Calculated properties

Q: What does HSE06 hybrid DFT give for the magnesium-hydrogen pair (Mg_Hf–H_i) in monoclinic hafnium oxide [P2_1/c, #14]?
A: The pair binding energy for (Mg_Hf-H_i)^-1 formed from Mg_Hf^-2 + H_i^+1 (positive if bound) is 1.08 eV and the pair binding energy for (Mg_Hf-H_i)^-3 formed from Mg_Hf^-2 + H_i^-1 (positive if bound) is -0.25 eV.

Task: estimate the HSE06 hybrid DFT result for the germanium-scandium pair (Ge_Zr–Sc_Zr) in m-zirconia.
Answer: pair binding energy for (Ge_Zr-Sc_Zr)^0 formed from Ge_Zr^0 + Sc_Zr^0 (positive if bound) 0.47 eV, pair binding energy for (Ge_Zr-Sc_Zr)^-1 formed from Ge_Zr^0 + Sc_Zr^-1 (positive if bound) 0.10 eV and pair binding energy for (Ge_Zr-Sc_Zr)^-3 formed from Ge_Zr^-2 + Sc_Zr^-1 (positive if bound) -0.19 eV

Q: What does PBE0 give for the lithium-nitrogen pair (Li_Zn–N_O) in IGZO [P2/m, #10] (an ordered alloy) (remark: N_O(+4) may not be converged)?
A: The pair binding energy for (Li_Zn-N_O)^+3 formed from Li_Zn^-1 + N_O^+4 (positive if bound) is 0.94 eV.

Q: What does r2SCAN meta-GGA give for interstitial H next to interstitial N in wurtzite AlN [P63mc] (remark: H_i–N_i(-4) may not be converged)?
A: The pair binding energy for (H_i-N_i)^-4 formed from H_i^-1 + N_i^-3 (positive if bound) is -0.79 eV.

Q: What does HSE06 hybrid DFT give for the magnesium-zinc pair (Mg_Ga–Zn_Ga) in ZB gallium arsenide?
A: The pair binding energy for (Mg_Ga-Zn_Ga)^-2 formed from Mg_Ga^-1 + Zn_Ga^-1 (positive if bound) is -0.29 eV.

Q: What does HSE06 hybrid DFT give for N on P's site next to a vacancy of In in zinc-blende InP [F-43m] (remark: N_P–v_In can rearrange into a lower defect; v_In can rearrange into a lower defect)?
A: The pair binding energy for Fermi energy at the conduction band edge (positive if bound) is 0.28 eV.

Task: estimate the HSE06 hybrid DFT result for the fluorine-fluorine pair (F_O–F_O) in β-gallium oxide [C2/m, #12].
Answer: pair binding energy for Fermi level at the host's own trapped hole's level (positive if bound) -0.26 eV, pair binding energy for Fermi energy at mid-gap (positive if bound) -0.26 eV, pair binding energy for Fermi energy at the conduction band edge (positive if bound) -0.26 eV and pair binding energy for neutral defects (positive if bound) -0.26 eV

Task: estimate the r2SCAN meta-GGA result for the nitrogen-yttrium pair (N_O–Y_Hf) in hafnium silicate [I4_1/amd, #141] (remark: the host may rearrange around N_O–Y_Hf(+1)).
Answer: pair binding energy for (N_O-Y_Hf)^+1 formed from N_O^+2 + Y_Hf^-1 (positive if bound) 0.79 eV

Task: estimate the HSE06 hybrid DFT result for P on N's site next to interstitial H in wurtzite GaN [P63mc].
Answer: pair binding energy for Fermi energy at the valence band edge (positive if bound) -0.13 eV, pair binding energy for Fermi energy at mid-gap (positive if bound) 0.03 eV, pair binding energy for Fermi energy at the conduction band edge (positive if bound) 0.35 eV and pair binding energy for neutral defects (positive if bound) 0.03 eV

Q: What does r2SCAN meta-GGA give for B on Si's site next to a vacancy of O in Si2N2O [Cmc21]?
A: The pair binding energy for (B_Si-V_O)^+1 formed from B_Si^-1 + V_O^+2 (positive if bound) is 4.17 eV, the pair binding energy for (B_Si-V_O)^0 formed from B_Si^0 + V_O^0 (positive if bound) is 2.81 eV and the pair binding energy for (B_Si-V_O)^-1 formed from B_Si^-1 + V_O^0 (positive if bound) is 0.12 eV.

Q: What does r2SCAN meta-GGA give for an oxygen divacancy (V_O–V_O) in romarchite (tin monoxide)?
A: The pair binding energy for (V_O-V_O)^+2 formed from V_O^0 + V_O^+2 (positive if bound) is 0.54 eV and the pair binding energy for (V_O-V_O)^0 formed from V_O^0 + V_O^0 (positive if bound) is 0.56 eV.

Task: estimate the HSE06 hybrid DFT result for the carbon-silicon pair (C_N–Si_N) in β-silicon nitride (remark: the host may rearrange around C_N–Si_N(+4); C_N–Si_N(+4) may not be converged).
Answer: pair binding energy for Fermi energy at the valence band edge (positive if bound) 0.85 eV

Task: estimate the r2SCAN meta-GGA result for the beryllium-vacancy pair (Be_B–V_As) in c-boron arsenide (remark: Be_B–v_As can rearrange into a lower defect; v_As(+1) can rearrange into a lower defect).
Answer: pair binding energy for (Be_B-V_As)^0 formed from Be_B^-1 + V_As^+1 (positive if bound) 1.35 eV

Task: estimate the HSE06 hybrid DFT result for an oxygen divacancy (V_O–V_O) in rutile (titanium dioxide) (remark: sensitive to the host's soft mode).
Answer: pair binding energy for Fermi level at the host's own trapped electron's level (positive if bound) -0.08 eV and pair binding energy for neutral defects (positive if bound) -0.08 eV

Q: What does HSE06 hybrid DFT give for B on Si's site next to O on C's site in 3C-SiC [F-43m]?
A: The pair binding energy for (B_Si-O_C)^+1 formed from B_Si^-1 + O_C^+2 (positive if bound) is 2.48 eV.

Task: estimate the HSE06 hybrid DFT result for As on Si's site next to interstitial O in diamond cubic Si [Fd-3m].
Answer: pair binding energy for (As_Si-O_i)^+1 formed from As_Si^+1 + O_i^0 (positive if bound) 0.15 eV

Q: What does HSE06 hybrid DFT give for the magnesium-tungsten pair (Mg_Hf–W_Hf) in ordered Hf0.5Zr0.5O2 [Pc, #7] (an ordered alloy) (remark: the host may rearrange around Mg_Hf–W_Hf(+3); the host may rearrange around Mg_Hf(+1); a lower state of Mg_Hf(+1) may be missing)?
A: The pair binding energy for Fermi level at the host's own trapped hole's level (positive if bound) is 0.15 eV.

Q: What does r2SCAN meta-GGA give for the carbon-nitrogen pair (C_Ge–N_Ge) in diamond-cubic germanium?
A: The pair binding energy for (C_Ge-N_Ge)^0 formed from C_Ge^0 + N_Ge^0 (positive if bound) is 0.41 eV and the pair binding energy for (C_Ge-N_Ge)^-1 formed from C_Ge^0 + N_Ge^-1 (positive if bound) is 0.46 eV.

Task: estimate the PBE0 result for As on Ge's site next to N on O's site in rutile GeO2 [P42/mnm] (remark: As_Ge–N_O(+6) may not be converged; the host may rearrange around As_Ge–N_O(+6); N_O(+5) can rearrange into a lower defect; N_O(+5) may not be converged; the host may rearrange around N_O(+5)).
Answer: pair binding energy for (As_Ge-N_O)^+6 formed from As_Ge^+1 + N_O^+5 (positive if bound) -0.77 eV

Task: estimate the r2SCAN meta-GGA result for the carbon-hafnium pair (C_Al–Hf_Al) in alpha-alumina (remark: C_Al–Hf_Al(-3) has rearranged away from the named sites; the host may rearrange around C_Al–Hf_Al(-3); the host may rearrange around C_Al(-3)).
Answer: pair binding energy for (C_Al-Hf_Al)^-3 formed from C_Al^-3 + Hf_Al^0 (positive if bound) 2.94 eV

Task: estimate the r2SCAN meta-GGA result for the chlorine-rhenium pair (Cl_S–Re_W) in 2H-tungsten disulfide [P6_3/mmc, #194] (remark: the donor level of Re_W is probably too deep).
Answer: pair binding energy for (Cl_S-Re_W)^+1 formed from Cl_S^+1 + Re_W^0 (positive if bound) 0.39 eV and pair binding energy for (Cl_S-Re_W)^0 formed from Cl_S^0 + Re_W^0 (positive if bound) 0.93 eV

Task: estimate the HSE06 hybrid DFT result for the magnesium-vacancy pair (Mg_Zn–V_O) in wurtzite zinc oxide.
Answer: pair binding energy for Fermi energy at the valence band edge (positive if bound) -0.20 eV, pair binding energy for Fermi energy at mid-gap (positive if bound) -0.20 eV, pair binding energy for Fermi energy at the conduction band edge (positive if bound) -0.45 eV and pair binding energy for neutral defects (positive if bound) -0.45 eV

Q: What does HSE06 hybrid DFT give for the hafnium-hafnium pair (Hf_Y–Hf_Y) in cubic yttrium oxide [Ia-3, #206]?
A: The pair binding energy for Fermi level at the host's own trapped hole's level (positive if bound) is -0.31 eV, the pair binding energy for Fermi energy at mid-gap (positive if bound) is -0.31 eV, the pair binding energy for Fermi energy at the conduction band edge (positive if bound) is 0.06 eV and the pair binding energy for neutral defects (positive if bound) is 0.14 eV.

Q: What does HSE06 hybrid DFT give for the sulfur-sulfur pair (S_C–S_C) in cubic diamond (carbon) (remark: S_C–S_C(+3) may not be converged)?
A: The pair binding energy for Fermi energy at the valence band edge (positive if bound) is -4.53 eV.

Q: What does HSE06 hybrid DFT give for a vacancy of Be next to a vacancy of Be in wurtzite BeO [P63mc] (remark: v_Be–v_Be(+2) can rearrange into a lower defect; v_Be–v_Be can rearrange into a lower defect)?
A: The pair binding energy for (V_Be-V_Be)^+2 formed from V_Be^+1 + V_Be^+1 (positive if bound) is -0.27 eV.

Task: estimate the r2SCAN meta-GGA result for the vacancy-hydrogen pair (V_La–H_i) in hexagonal lanthanum oxide [P-3m1, #164].
Answer: pair binding energy for (V_La-H_i)^-2 formed from V_La^-3 + H_i^+1 (positive if bound) 1.46 eV and pair binding energy for (V_La-H_i)^-4 formed from V_La^-3 + H_i^-1 (positive if bound) -0.16 eV

Q: What does HSE06 hybrid DFT give for N on O's site next to Nb on Sn's site in rutile SnO2 [P42/mnm]?
A: The pair binding energy for (N_O-Nb_Sn)^+1 formed from N_O^0 + Nb_Sn^+1 (positive if bound) is -0.15 eV and the pair binding energy for (N_O-Nb_Sn)^0 formed from N_O^-1 + Nb_Sn^+1 (positive if bound) is 0.94 eV.

Q: What does r2SCAN meta-GGA give for the fluorine-vacancy pair (F_O–V_O) in low quartz (silica) (remark: the host may rearrange around F_O(0))?
A: The pair binding energy for (F_O-V_O)^0 formed from F_O^0 + V_O^0 (positive if bound) is 0.67 eV.

Q: What does HSE06 hybrid DFT give for the aluminum-aluminum pair (Al_Mg–Al_Mg) in magnesium oxide [Fm-3m, #225]?
A: The pair binding energy for Fermi energy at the valence band edge (positive if bound) is -0.38 eV, the pair binding energy for Fermi energy at mid-gap (positive if bound) is -0.38 eV, the pair binding energy for Fermi energy at the conduction band edge (positive if bound) is -0.38 eV and the pair binding energy for neutral defects (positive if bound) is -0.38 eV.

Q: What does HSE06 hybrid DFT give for the tin-vacancy pair (Sn_In–V_In) in bixbyite indium oxide (remark: the host may rearrange around Sn_In–v_In(+1))?
A: The pair binding energy for (Sn_In-V_In)^+1 formed from Sn_In^+1 + V_In^0 (positive if bound) is 0.43 eV.

Task: estimate the HSE06 hybrid DFT result for a zinc divacancy (V_Zn–V_Zn) in cubic zinc telluride (remark: v_Zn–v_Zn can rearrange into a lower defect).
Answer: pair binding energy for Fermi energy at mid-gap (positive if bound) -0.82 eV and pair binding energy for Fermi energy at the conduction band edge (positive if bound) -1.45 eV

Q: What does HSE06 hybrid DFT give for the zirconium-vacancy pair (Zr_Sc–V_Sc) in cubic scandium oxide [Ia-3, #206] (remark: the host may rearrange around Zr_Sc–v_Sc(+2); the host may rearrange around v_Sc(+1))?
A: The pair binding energy for (Zr_Sc-V_Sc)^+2 formed from Zr_Sc^+1 + V_Sc^+1 (positive if bound) is 0.17 eV.